Calculated properties

Within RPBE//r²SCAN+rVV10, the (010) surface of β-Ga2O3, hydroxylated with 5.8 terminal and 5.8 bridging OH groups per nm², following replacement of 8.7 of these groups per nm² with chlorine atoms (cell area 1.37 nm²) (remark: a rebuilt layer, which a real surface needn't reach) is found to have an E_vac(modified) − E_vac(unmodified), each relative to the potential deep in the slab of 1.65 eV. Within detailed balance with unit sticking on optB88-vdW//rev-vdW-DF2, NH3 adsorbed on Mo/Si-terminated tetragonal MoSi2(110) (remark: the same calculation in rev-vdW-DF2 missed its lab check on binding energies) is found to have a log10 of the desorption rate constant in s⁻¹ at 200 °C of 3.8, a log10 of the desorption rate constant in s⁻¹ at 300 °C of 5.7 and a log10 of the desorption rate constant in s⁻¹ at 400 °C of 7.1. Tetrakis(tert-butoxo)hafnium adsorbed on a full inhibitor layer of acetic acid (bound by AcOH + NH2* → C2H3O2* + NH3; 4.3 per nm²), less one molecule per cell, on amorphous Si3N4 surface with 4.3 NH2 nm⁻² and 4.3 NH nm⁻² (1.16 nm² periodic slab, gas held at 10 Pa) was studied in transition-state theory on HSE06-D3(BJ)//r²SCAN+rVV10 (remark: not checked against measurements; crowded by its periodic images; one patch of a glass that a learned potential made; the slab has a lower form; with estimated vibrations), where its log10 of the fractional coverage of physisorbed or chemisorbed intact molecules in equilibrium with the gas at 250 °C, not counting reactions equals -9.4. An In atom (neighbours O at 2.09, 2.18, 2.19, 2.34, 2.34 and 2.40 Å; nearest metal Ga at 2.99 Å; 5.04 Å from the defect) at an O vacancy (charge +1; the missing O was bonded to 2 In and 1 Zn; nearest metals In at 2.1 Å, Zn at 2.5 Å, In at 2.5 Å, Ga at 3.1 Å and Ga at 3.6 Å) in amorphous InGaZnO4 of low density (4.75 g/cm³) was studied in HSE06 on r²SCAN geometries (remark: a learned potential made the glass; this form is never the stable one in HSE06), where its s contribution to the local spin moment in the PAW sphere equals 0.009 electrons, its p-projected spin density integrated over the atomic PAW sphere equals 0.006 electrons and its d component of the site-projected spin magnetisation (PAW sphere) equals 0.001 electrons. Within r²SCAN+rVV10, one Ne atom in amorphous ZrO2 (at one cell's lowest site, centred 2.18 Å from the nearest atom of the undisturbed glass, closest contact Ne to O 2.39 Å, at rest) (remark: a learned potential made the glass) is found to have a QTAIM charge of Ne of -0.06 e, a max. glass-atom displacement of 0.22 Å and a deformation energy of the glass of 0.13 eV. the BiF⁺ + O + 2e⁻ channel in electron ionization of gaseous BiOF was studied in PBE0-D3(BJ)//ωB97X-D3(BJ) (remark: not checked against measurements), where its thermochemical threshold at 0 K equals 11.86 eV. the reaction Al(C2H5)(acac)* → Al(C2H5)* + acac* on Al/Sc-terminated Al3Sc(111) (acac: acetylacetonate) was studied in harmonic transition-state theory on rev-vdW-DF2 (remark: this method missed its lab check on barriers; the saddle has no imaginary mode on a rigid slab), where its log10 of the forward rate coefficient in s⁻¹ at 200 °C equals 7.7, its log10 of the forward rate coefficient in s⁻¹ at 300 °C equals 8.7, its log10 of the forward rate coefficient in s⁻¹ at 400 °C equals 9.4 and its 300 °C reverse rate constant per site at unit coverages, log10(k/s⁻¹) equals 8.3. An O atom (bonded to 1 In and 3 Zn; 3.04 Å from the defect) at an O vacancy (charge 0; the missing O was bonded to 2 In, 1 Ga and 1 Zn; nearest metals Ga at 1.8 Å, In at 2.1 Å, In at 2.1 Å, Zn at 2.5 Å and Ga at 3.5 Å) in amorphous mixed oxide of indium, gallium and zinc in the atomic proportions 5:1:3 was studied in LAK on r²SCAN geometries (remark: such values missed their lab check; a learned potential made the glass), where its ¹⁷O quadrupolar coupling constant C_Q equals -1.68 MHz. The reaction O-H* + Ru(EtCp)2 → O-Ru(EtCp)* + EtCpH (Ru(EtCp)2 = bis(ethylcyclopentadienyl)ruthenium) at a full inhibitor layer of acetic acid (bound by AcOH + OH* → C2H3O2* + H2O; 3.4 per nm²), less one molecule per cell, on native oxide of tungsten, modeled as amorphous WO3 with 4.1 OH per nm² (supercell area of 1.46 nm²) was studied in r²SCAN+rVV10 (remark: not checked against measurements; one patch of a glass that a learned potential made), where its adsorbed-product state energy with respect to the isolated reactants equals 0.04 eV. Within DD-RSH-CAM, a Sn dopant on an As site (SnAs) in CuAu-ordered AlGaAs2 [P-4m2, no. 115] (ordered alloy) is found to have a r_min(Sn–Al), charge state q = 0 of 2.58 Å and a Sn off-site displacement, q = 0 of 0.09 Å. Within PBEsol, the band of the antisymmetric deformation of SiH3 bonded to Ge (4 modes per cell) at the reacting site after the step Si2H6(g) → SiH3* + SiH3* (at two bonded surface atoms (bare Ge and bare Ge)) on otherwise H-passivated (110) surface of Si (simulation cell of 1.3 nm²) (remark: not checked against measurements; the product may have lower forms) is found to have an integrated IR absorption intensity per cell, polarised along the surface normal of 4.9 km/mol. Within PBE0-D3(BJ)//ωB97X-D3(BJ), the gas-phase dissociation GeF4(PMe3) → GeF3(PMe3) + F (remark: not checked against measurements) is found to have a bond strength (BDE, 0 K) of 5.03 eV. a 2-atom Pd cluster on Ru(0001), with a full layer of H in fcc hollows (lowest-energy structure found, surface reactions included) was studied in r²SCAN+rVV10 (remark: this method missed its lab check; it reacts with the surface, and a lower structure may well be missing), where its average adatom–adatom binding energy per atom of the cluster, isolated-adatom reference (positive = attractive) equals 0.35 eV and its mean adsorption energy per atom relative to free atoms (positive = exothermic) equals 3.75 eV. Within CCSD(T)//ωB97X-D3(BJ), the ionizing collision of an electron with a free CI molecule yielding C + I⁺ + 2e (remark: not checked against measurements) is found to have a thermochemical threshold at 0 K of 12.90 eV. Within PBEsol, anatase-type TiO2 with Ce occupying 3 of the Ti sites in 8 formula units (one SQS supercell relaxed to zero stress, P1 symmetry, parent anatase axes, a ≤ b, clamped single-domain response at 0 K) (remark: the same calculation in r2SCAN+rVV10 missed its lab check; the anatase cell is probably only metastable; the anatase cell is partly reconstructed; functionals give different forms of the anatase cell; functionals disagree on how polar it is) is found to have a lowest principal static k-value of 21.8, an intermediate principal value of the static permittivity tensor of 23.3 and a largest principal zero-frequency dielectric constant of 40.7. wurtzite AlN with Li on 4.17% of the cation sites and Si on 8.33% of the cation sites (stress-free, one quasi-random Al42Si4Li2N48 cell, single domain) was studied in LDA (remark: not checked against measurements), where its elastic stiffness C11 equals 382 GPa, its elastic stiffness C12 equals 137 GPa, its elastic stiffness C13 equals 109 GPa, its elastic stiffness C33 equals 361 GPa and its elastic stiffness C44 equals 114 GPa. Within CCSD(T)//ωB97X-D3(BJ), the electron-induced heterolytic cleavage CHBrI → CHI⁺ + Br⁻ in the gas phase (remark: not checked against measurements) is found to have a thermochemical threshold at 0 K of 8.25 eV. Within r2SCAN, the 15 O atoms (those within 4 Å of the defect) at an O vacancy holding two H (charge 0; as two H on metals; the missing O was bonded to 1 In, 1 Ga and 2 Zn; nearest metals Ga at 1.9 Å, Zn at 2.1 Å, Zn at 2.1 Å, In at 2.4 Å and Zn at 3.3 Å) in amorphous mixed oxide of indium, gallium and zinc in the atomic proportions 2:1:3 (remark: not checked against measurements; a learned potential made the glass) is found to have an average defect-induced change in the initial-state O 1s binding energy of the same atoms of -0.02 eV. Within HSE06, interstitial H in α-Al2O3 [R-3c] (net spin 1 μB at charge 0 and 0 μB at charge -1) (remark: one charge is never the lowest (negative U); such energies were too low in their lab check) is found to have a vertical emission energy for radiative capture of an electron by the defect in charge state 0 of 0.80 eV, an E_abs for electron photoemission to the conduction band from q = -1 (vertical) of 5.67 eV, an Eem for hole capture at q = -1 (vertical, if radiative) of 2.44 eV and an optical ionization energy (vertical) for hole detrapping from charge 0 of 7.31 eV. Within CCSD(T)//ωB97X-D3(BJ), the gas-phase dissociative ionization e⁻ + CFClI → CFCl + I⁺ + 2 e⁻ (remark: not checked against measurements) is found to have a thermochemical threshold at 0 K of 11.40 eV. Within scalar-relativistic ωB97M-V, an isolated neutral Ta–Au atom pair (collision treated classically, repulsive wall only, lowest state found, as a function of relative translational energy) (remark: not checked against measurements) is found to have a momentum transfer cross-section σmt at a collision energy of 100 eV of 5.43 Å², a momentum transfer cross-section σmt at a collision energy of 300 eV of 3.65 Å², a momentum transfer cross-section σmt at a collision energy of 1000 eV of 2.20 Å² and a momentum transfer cross-section σmt at a collision energy of 3000 eV of 1.30 Å². a Ga dangling bond (backed by three N) near the interface of SiO2 on the polar faces of Al0.25Ga0.75N (0.5 Å into the Al0.25Ga0.75N from interface 1, the metal face, (0001), of Al0.25Ga0.75N against SiO2) was studied in HSE06 (remark: one site in one model; this method failed its lab check on Si and SiC; includes rebonding), where its ε_vert(0→+1) − E_VBM(Al0.25Ga0.75N) equals 1.87 eV, its ionic relaxation energy in charge state +1 after a vertical transition from charge state 0 equals 1.29 eV and its mass-weighted atomic displacement on charge capture or emission, ΔQ (+1/0) equals 7.1 amu^½ Å. C/bcc-Mo(110) (8.0 atoms nm⁻², randomly deposited, then annealed) (averaged over 2 independent structures, in-plane cell area 112 Å²) was studied in r2SCAN, where its average Mo–C bond length between deposited atoms and the substrate equals 2.13 Å. Within RPBE, the Σ29(520)[001] symmetric tilt GB in fcc Rh (remark: the same calculation in r2SCAN missed its lab check) is found to have an EGB of 1.461 J/m2.